Tl3Al2GaSe4Te2 (Cm) | rVV10 | mixing energy relative to Tl3Ga3Se4Te2 and Tl3Al3Se4Te2 in the Cm structure: -16.92 meV/atom